Simulation summary

rev-vdW-DF2 gives solid Ag4(C6H14PSSe)4 (C6H14PSSe has SMILES CC(C)P(=S)([Se-])C(C)C) (P21/c molecular crystal, primitive cell of 4 formula units, disorder represented by an ordered model) a shortest intermolecular Ag-C contact of 4.06 Å.